Simulation summary

compound	system	functional	Cd–N(ring) Wiberg bond index	minimum cadmium–water Wiberg bond index	highest WBI among the Cd–H2O bonds
[Cd(C3H4N2)2(H2O)4]²⁺ in aqueous solution	octahedral, singlet, ligand bound by 2 ring N, protonated at ring N ×2; ligand, in any protonation state: imidazole	ωB97M-V/SMD//B3LYP-D4 with no outer waters	0.17	0.08	0.09